r2SCAN gives a Si dangling bond backed by two Si and one Ge near the interface of the HfO2/SiO2 stack on Si0.75Ge0.25(001) strained to Si (0.4 Å into the Si0.75Ge0.25 from interface 1, the upper (001) face of Si0.75Ge0.25 against SiO2, total charge -1, reaction: Si-H → H in one of that atom's back bonds) (remark: one path at one site in one model; the bonds that change differ from those named; the same calculation in HSE06 missed its lab check) an energy of the transition state relative to the neutral passivated site alone and an electron at the conduction edge of Si0.75Ge0.25 of 2.05 eV and an energy of the final state relative to the neutral passivated site alone and an electron at the conduction edge of Si0.75Ge0.25 of 1.73 eV.